indium oxide in No. 164, lattice parameters set to Y₂O₃ values
functional: DFT (PBEsol)
density of electronic states g(E) within roughly 0.2 eV on either side of the Fermi level: 0.022 states/eV per atom

ScBP₂ in No. 164, -1.5% uniaxial deformation along [0001]
functional: DFT-LDA
density of electronic states g(E) within roughly 0.2 eV on either side of the Fermi level: 0.458 states/eV per atom

CsCl-type ZrCu, (111) plane strained biaxially by -1%
functional: DFT (PBE)
remark: doubtful: the average over energy may be far from the value at the Fermi level itself, and can even change the other way
density of electronic states g(E) within roughly 0.2 eV on either side of the Fermi level: 1.359 states/eV per atom

AlLa₃ in No. 221, lattice parameters set to La₃Sn values
functional: DFT-LDA
density of electronic states g(E) within roughly 0.2 eV on either side of the Fermi level: 1.292 states/eV per atom

GaBNSb in P3m1
functional: PBE+D4
density of electronic states g(E) within roughly 0.2 eV on either side of the Fermi level: 0.134 states/eV per atom

Cu₃VTi₂ in No. 156, under 2 GPa pressure
functional: r2SCAN meta-GGA
density of electronic states g(E) within roughly 0.2 eV on either side of the Fermi level: 0.923 states/eV per atom

Al₂CuCGe in No. 156
functional: DFT (PBE)
density of electronic states g(E) within roughly 0.2 eV on either side of the Fermi level: 0.253 states/eV per atom

NiCo₂Fe₃ in No. 123, (001) plane strained biaxially by -1.5%
functional: DFT (PBE)
density of electronic states g(E) within roughly 0.2 eV on either side of the Fermi level: 1.105 states/eV per atom
spin polarisation in the vicinity of the Fermi level: -72.18 %
maximum atom-resolved spin moment: 2.772 Bohr magnetons
ΔE vs. the undeformed cell: 2.369 meV atom⁻¹
mean in-plane normal stress in the tension-positive convention: -1.865 GPa

PbSn₂Si in No. 25
functional: DFT (PBE)
remark: doubtful
density of electronic states g(E) within roughly 0.2 eV on either side of the Fermi level: 0.136 states/eV per atom

Pt2Si in Fm-3m
functional: DFT (PBEsol)
density of electronic states g(E) within roughly 0.2 eV on either side of the Fermi level: 0.551 states/eV per atom
average Fermi velocity: 5.060 10⁵ m/s

TiPtTe4 in P2/m
functional: r2SCAN+rVV10
density of electronic states g(E) within roughly 0.2 eV on either side of the Fermi level: 0.453 states/eV per atom
spin polarisation in the vicinity of the Fermi level: 38.23 %
maximum atom-resolved spin moment: 0.241 Bohr magnetons

CuAl₂ in No. 139, +2% uniaxial deformation along [100]
functional: DFT (PBEsol)
density of electronic states g(E) within roughly 0.2 eV on either side of the Fermi level: 0.371 states/eV per atom
stress along the uniaxial loading direction (positive for tension): 2.789 GPa

WMo2 in P-3m1
functional: DFT (PBE)
density of electronic states g(E) within roughly 0.2 eV on either side of the Fermi level: 0.551 states/eV per atom
average Fermi velocity: 7.635 10⁵ m/s

CrWB₈ in No. 12, (010) plane strained biaxially by +0.8%
functional: WC
density of electronic states g(E) within roughly 0.2 eV on either side of the Fermi level: 0.108 states/eV per atom

ordered Ta₀.₅Nb₀.₅Al₃ in No. 12
functional: DFT (PBEsol)
density of electronic states g(E) within roughly 0.2 eV on either side of the Fermi level: 0.140 states/eV per atom

Ni₂BaP₂ in No. 139
functional: r2SCAN meta-GGA
density of electronic states g(E) within roughly 0.2 eV on either side of the Fermi level: 0.692 states/eV per atom